Q: What does r2SCAN give for an O atom (bonded to 3 Ga; 3.21 Å from the defect) at an O vacancy (charge 0; the missing O was bonded to 1 In, 1 Ga and 1 Zn; nearest metals Ga at 1.5 Å, In at 1.9 Å, Zn at 3.0 Å, Zn at 3.4 Å and Zn at 3.7 Å) in low-density a-InGaZnO4 (ρ = 5.24 g/cm³) (remark: not checked against measurements; a learned potential made the glass; with the core hole its sign may differ)?
A: The initial-state chemical shift of the O 1s binding energy from its mean in the defect-free film is 0.27 eV and the defect-induced initial-state shift in the O 1s binding energy of the same atom is 0.02 eV.